First-principles data

- orthorhombic Ra2TiO4 in No. 62: DFT-HSE06 magnetization M 0.00 μB per atom
- orthorhombic FePtSi2 in No. 31: DFT-PBEsol (remark: the magnetic order is undecided) magnetization M 0.00 μB per atom
- orthorhombic LaYMgO4 in No. 63: DFT-r2SCAN magnetization M 0.00 μB per atom
- orthorhombic Cs2CuNbS4 in No. 44: DFT-r2SCAN magnetization M 0.00 μB per atom
- LuMgTiH7 in P4mm: r2SCAN+rVV10 magnetization M 0.00 μB per atom
- rhombohedral BaAgNiMn3F11 in No. 161: DFT-r2SCAN magnetization M 0.00 μB per atom
- orthorhombic CsBi in No. 19: r2SCAN+rVV10 magnetization M 0.00 μB per atom
- rhombohedral Rh2OS2 in No. 166: r2SCAN+rVV10 magnetization M 0.00 μB per atom
- NaSr3Ti2V2N8 in P4mm: DFT-r2SCAN magnetization M 0.00 μB per atom
- monoclinic SrZn2AsP in No. 10: DFT-r2SCAN magnetization M 0.00 μB per atom
- CsSc(AsO4)F in Pna21: HSEsol magnetization M 0.00 μB per atom
- orthorhombic Zn3InAlN4 in No. 33: DFT-r2SCAN magnetization M 0.00 μB per atom